Computed values

C13H3BBr6F2N2S (No. 2) / r2SCAN+rVV10 / distance to the convex hull 268 meV/atom / atomisation energy per atom 5.05 eV atom⁻¹ / mass density 2.71 g/cm^3
FrCmTe4 (No. 125) / DFT-HSE06 / theoretical VBM–CBM gap 0.83 eV